First-principles data

At the DFT (r2SCAN) level, the (112) surface of BaMg2GaSi [I4mm] (remark: on the Si side of (112), next to Ba and Mg) shows a barrier to splitting gaseous H2 in r2SCAN of 0.261 eV, a barrier to splitting adsorbed H2 in r2SCAN of 0.34 eV and a transition-state energy for splitting H2 in r2SCAN of 0.26 eV.
At the DFT (r2SCAN) level, the (112) D022 hafnium trialuminide surface [I4/mmm] (remark: on (112), with the saddle 0.27 eV below the gas) shows a barrier to splitting gaseous H2 in r2SCAN of 0 eV.
At the DFT (r2SCAN) level, the (110) Ga1 Mg6 Sn2 surface [Immm] (remark: on (110), next to Ga and Mg) shows a barrier to splitting gaseous H2 in r2SCAN of 0.994 eV, an energy of H2's fragments side by side in r2SCAN of 0.65 eV and a transition-state energy for splitting H2 in r2SCAN of 0.99 eV.
According to the study of a molecule's splitting in DFT (r2SCAN, on a path from the gas that only a learned potential relaxed), the (0001) surface of La9Al3N2 [P-3m1] (remark: on (0001)) has a barrier to splitting gaseous H2 in r2SCAN of 0 eV.
At the DFT (r2SCAN) level, the (0001) surface of NaMg3Al8 [P3m1] (remark: on the first side of (0001), nearest to Al and Mg) shows a barrier to splitting gaseous H2 in r2SCAN of 0.847 eV and a transition-state energy for splitting H2 in r2SCAN of 0.85 eV.
According to DFT (r2SCAN), the (112) Al1 Mn2 Si1 surface [I4/mmm] (remark: on (112), nearest to Mn) has a barrier to splitting gaseous H2 in r2SCAN of 0.026 eV.
According to DFT (r2SCAN), the (001) Ag2 S3 Si1 surface [P2_1/c] (remark: on (001), next to Ag and S) has a barrier to splitting gaseous H2 in r2SCAN of 1.252 eV, an energy of H2's fragments side by side in r2SCAN of 0.69 eV and a transition-state energy for splitting H2 in r2SCAN of 1.25 eV.
According to the study of a molecule's splitting in DFT (r2SCAN, on a path from the gas that only a learned potential relaxed), the (11-20) surface of Zr6FeGa2 [P-62m] (remark: on the first side of (11−20)) has a barrier to splitting gaseous H2 in r2SCAN of 0 eV.
According to DFT (r2SCAN), the (0001) Al4 C4 Zr1 surface [P-3m1] (remark: on the second side of (0001), next to Al and C) has a barrier to splitting gaseous H2 in r2SCAN of 0.796 eV, an energy of H2's fragments side by side in r2SCAN of 0.29 eV and a transition-state energy for splitting H2 in r2SCAN of 0.80 eV.
According to DFT (r2SCAN), the (112) surface of AgCuZnSnTe4 [I-4] (remark: on the Te side of (112), next to Te) has a barrier to splitting gaseous H2 in r2SCAN of 0.63 eV and a transition-state energy for splitting H2 in r2SCAN of 0.63 eV.
At the DFT (r2SCAN) level, the (112) Ba1 Ga2 Mg6 surface [P4/mmm] (remark: on (112), next to Ba and Mg) shows a barrier to splitting gaseous H2 in r2SCAN of 0.27 eV, a barrier to splitting adsorbed H2 in r2SCAN of 0.34 eV and a transition-state energy for splitting H2 in r2SCAN of 0.27 eV.
At the DFT (r2SCAN) level, the (001) Co2 Er2 Sn1 surface [Immm] (remark: on (001), next to Er) shows a barrier to splitting gaseous H2 in r2SCAN of 0.077 eV, a barrier to splitting adsorbed H2 in r2SCAN of 0.15 eV and a transition-state energy for splitting H2 in r2SCAN of 0.08 eV.